Simulation summary

r²SCAN gives K₂Sn₂O₃ (space group R32, rhombohedral) a high-frequency dielectric constant ε_∞ of 4.61, a lowest optical phonon frequency of 30 1/cm, a frequency of the highest optical mode at the Γ point (LO–TO splitting included) of 748 1/cm and a vibrational frequency of potassium moving in phase with its own copies of 121 1/cm.
r²SCAN predicts that CaMg₂GaN₃ (space group Cm, monoclinic) has a high-frequency dielectric constant ε_∞ of 5.32, a frequency of the softest optical mode at the Brillouin-zone center of 86 1/cm, a frequency of the highest optical mode at the Γ point (LO–TO splitting included) of 824 1/cm and an average frequency of the IR-active modes of 120 1/cm.
r²SCAN gives BaZnO₂ (space group P3₁21, trigonal) a high-frequency dielectric constant ε_∞ of 3.89.
r²SCAN gives ReSbO₆ (space group R-3, rhombohedral) a high-frequency dielectric constant ε_∞ of 6.09, a lowest optical phonon frequency of 185 1/cm, a frequency of the highest optical mode at the Γ point (LO–TO splitting included) of 975 1/cm and a width of the range with a negative dielectric constant within the 770–1250 cm⁻¹ window of 137 1/cm.
PBEsol+U predicts that monoclinic CuF2 (space group P21/c) has a high-frequency dielectric constant ε_∞ of 2.89, a lowest optical phonon frequency of 64 1/cm, a frequency of the highest optical mode at the Γ point (LO–TO splitting included) of 584 1/cm, a combined spectral width of the hyperbolic regions of 277 1/cm and a lowest polar phonon frequency of 127 1/cm.
HSE06 gives matlockite-type PbBrF a high-frequency dielectric constant ε_∞ of 4.52, a lowest optical phonon frequency of 29 1/cm and a highest phonon frequency of 343 1/cm.
r²SCAN gives RbAu(IO3)4 (space group P1) a high-frequency dielectric constant ε_∞ of 3.85, a frequency of the softest optical mode at the Brillouin-zone center of 48 1/cm and a frequency of the highest optical mode at the Γ point (LO–TO splitting included) of 834 1/cm.
PBEsol predicts that Bi₂ZnPdO₆ (space group P2₁/c, monoclinic) has a high-frequency dielectric constant ε_∞ of 10.55, a frequency of the softest optical mode at the Brillouin-zone center of 60 1/cm, a frequency of the highest optical mode at the Γ point (LO–TO splitting included) of 585 1/cm and an average frequency of the IR-active modes of 142 1/cm.
r²SCAN gives NaPF6 (space group Fm-3m) a high-frequency dielectric constant ε_∞ of 1.65, a lowest optical phonon frequency of -40 1/cm and a frequency of the highest optical mode at the Γ point (LO–TO splitting included) of 918 1/cm.
r²SCAN predicts that K₄CaBi₂ (space group R-3m, rhombohedral) has a high-frequency dielectric constant ε_∞ of 8.31.
r²SCAN predicts that hexagonal HgO (space group P3₁21, trigonal) has a high-frequency dielectric constant ε_∞ of 5.72.
In experiments on WO3 (P21/c), the electronic permittivity is 5 (300 K). r²SCAN predicts that WO₃ (space group P6mm, hexagonal) has a high-frequency dielectric constant ε_∞ of 5.02, a lowest optical phonon frequency of -65 1/cm, a highest principal index of refraction of 2.35 and a maximum principal-axis Born charge Z* for W of 12.76 e.